DFT results

| formula | system | functional | remark | C_Q (e²qQ/h) of ¹⁷O [MHz] | quadrupolar asymmetry |
|---|---|---|---|---|---|
| glassy InGaZnO4 | O atom (bonded to 3 In and 1 Zn; to 3 In and 1 Ga without the defect; 3.47 Å from the defect) at interstitial H (charge -1; as a hydroxyl; nearest metals Zn at 2.3 Å, Ga at 2.3 Å, In at 2.6 Å, Ga at 2.7 Å and Ga at 3.2 Å) | r2SCAN meta-GGA | such values missed their lab check; a learned potential made the glass; it may ionize in a larger cell; metals trap two of the electrons, and in HSE06 such forms are almost never as stable as charge +1; includes a lasting rearrangement of the glass; the sign means little, as η is near 1 | -2.09 | 0.98 |